First-principles data

SCAN gives MoSi3C4 (No. 156) (remark: doubtful: it includes the strain energy of another functional's geometry) a formation energy of -0.07 eV/atom. PET-MAD-S 1.6 (machine-learned potential) predicts that Hf4CN2 (No. 139) has a formation energy of -1.49 eV/atom. SevenNet-0 (machine-learned potential) predicts that AlB2N3 (No. 187) (remark: doubtful: it includes the strain energy of another functional's geometry) has a formation energy of -0.61 eV/atom. DFT-r2SCAN gives Cu3Co (No. 123) (remark: doubtful: it includes the strain energy of another functional's geometry) a formation energy of 0.16 eV/atom. PET-MAD-S 1.6 (machine-learned potential) gives In2BNAs2 (No. 156) a formation energy of -0.03 eV/atom. DFT-r2SCAN gives PtNiGe2 (Pmc21) (remark: doubtful: it includes the strain energy of another functional's geometry) a formation energy of -0.36 eV/atom. DFT-PBEsol predicts that LiCo6Bi4 (No. 187) (remark: doubtful) has a formation energy of 0.49 eV/atom. MACE-MPA-0 (machine-learned potential) predicts that Hf4AuMgAl6 (No. 12) has a formation energy of -0.41 eV/atom. PET-OMAD-S+D3(BJ) (machine-learned potential) predicts that Zn3SeTe2 (No. 156) has a formation energy of -0.38 eV/atom. DFT-PBEsol gives thorium dodecaboride (No. 225) a formation energy of -0.27 eV/atom. DFT-PBE gives ZrTaN2 (P-6m2) a formation energy of -1.23 eV/atom. DFT-r2SCAN predicts that cubic perovskite barium germanate has a formation energy of -2.36 eV/atom. optB88-vdW gives rock-salt cadmium sulphide a formation energy of -0.67 eV/atom. Experiment gives CdS (α (hexagonal), P63mc) a formation enthalpy of -162 kJ/mol (298 K). DFT (LDA) predicts that Bi4AsO4I (No. 12) has a formation energy of -0.91 eV/atom. PW91 gives NaNbO2 (R-3m) a formation energy of -2.16 eV/atom. DFT-PBE predicts that Ag6SiCrO8 (R3) has a formation energy of -1.01 eV/atom. LAK gives GeBi2In2Se7 (P-3m1) (remark: doubtful: it includes the strain energy of another functional's geometry) a formation energy of -0.38 eV/atom. MACE-MPA-0 (machine-learned potential) predicts that SrPbTi2O6 (No. 121) has a formation energy of -2.88 eV/atom. DFT-PBEsol predicts that Ta5TiC6 (No. 12) has a formation energy of -0.74 eV/atom. DFT-PBEsol predicts that Hf2N2O (No. 36) (remark: doubtful) has a formation energy of -2.02 eV/atom. DFT-PBE gives Cu3In3N2Bi2 (No. 99) a formation energy of 0.39 eV/atom. DFT (LDA) gives Zr2Rh4AlBi (No. 166) (remark: doubtful: it includes the strain energy of another functional's geometry) a formation energy of -0.74 eV/atom. DFT-PBEsol predicts that YSc2N3 (No. 164) has a formation energy of -1.98 eV/atom. DFT-PBEsol predicts that ZrGe3O8 (P2/c) (P2/c order with 25% unlike pairs) has a formation energy of -2.10 eV/atom.